Crystal & Symmetry & Case & Functional & Remark & Formation energy [eV per atom] & experimental value \\
\hline
monoclinic bismuth sulfide & P2$_1$/c, monoclinic & - & PET-MAD-S 1.6+D3(BJ) (machine-learned potential) & - & -0.4 & Bi2S3 (Pnma): formation enthalpy -143 kJ/mol, or -0.296 eV/atom (298 K) \\
monoclinic SbSc$_3$Se$_2$Te$_4$ & Pm, monoclinic & - & rev-vdW-DF2 & - & -1.1 & - \\
orthorhombic Al$_2$GaPd$_3$Zr$_3$ & Ama2, orthorhombic & - & DFT-PBEsol & - & -0.8 & - \\
monoclinic NaO$_4$TlZn$_3$ & Cm, monoclinic & - & LAK & doubtful: it includes the strain energy of another functional's geometry & -1.5 & - \\
orthorhombic PbRb$_2$S$_2$ & Ibam, orthorhombic & - & DFT-PBEsol & - & -0.8 & - \\
tetragonal CuGaOTe & P4/nmm, tetragonal & - & DFT-HSE06 & doubtful: it includes the strain energy of another functional's geometry & -0.6 & - \\
cubic FeMnSi$_2$ & Fm-3m, cubic & - & DFT-r2SCAN & - & -0.2 & - \\
HgZn2Te3 & Cm & Cm order & DFT-HSE06 & - & -0.5 & - \\
Zr3Te2 & I4/mmm & - & r2SCAN+D3(BJ) & - & -0.9 & - \\
orthorhombic As$_2$Ba$_2$Mg & Ibam, orthorhombic & - & MS0 & doubtful: it includes the strain energy of another functional's geometry & -1.2 & - \\
tetragonal AlMo$_5$Si$_4$ & P4/mmm, tetragonal & - & OFR2 & doubtful: it includes the strain energy of another functional's geometry & 0.0 & - \\
rhombohedral LuO$_3$Sb & R3m, rhombohedral & - & DFT-r2SCAN & - & -2.6 & - \\
tetragonal Al$_5$Ir$_4$Mn & P4/mmm, tetragonal & - & OFR2 & doubtful: it includes the strain energy of another functional's geometry & -0.8 & - \\
rhombohedral CsCuF$_6$ & R-3, rhombohedral & - & DFT-PBEsol & - & -1.4 & - \\
monoclinic Br$_4$I$_2$K$_2$Ti & C2/m, monoclinic & - & BEEF-vdW & - & -1.5 & - \\
monoclinic PtSSe$_3$Zr & Pm, monoclinic & - & r2SCAN+D3(BJ) & - & -1.0 & - \\
tetragonal BrClCuO$_2$Sr$_2$ & I4mm, tetragonal & - & rSCAN & doubtful: it includes the strain energy of another functional's geometry & -2.3 & - \\
rhombohedral Ag$_2$Cl$_6$LiSb & R3, rhombohedral & - & PET-MAD-S 1.6 (machine-learned potential) & - & -1.1 & - \\
CeSeF & P63/mmc & - & TM & doubtful: it includes the strain energy of another functional's geometry & -2.9 & - \\
monoclinic I$_6$K$_2$RbTl$_3$ & C2/m, monoclinic & - & DFT-HSE06 & - & -1.2 & - \\
trigonal Ag$_2$BaMgO$_8$P$_2$ & P-3, trigonal & - & WC & doubtful: it includes the strain energy of another functional's geometry & -2.1 & - \\
rhombohedral AuCu$_2$GaSc$_4$ & R-3m, rhombohedral & - & DFT-r2SCAN & - & -0.6 & - \\
Zr4PdPtNi2Si4 & Pm & - & AM05 & doubtful: it includes the strain energy of another functional's geometry & -0.9 & - \\
orthorhombic N$_2$TeZr$_2$ & Immm, orthorhombic & - & DFT-r2SCAN & - & -1.7 & - \\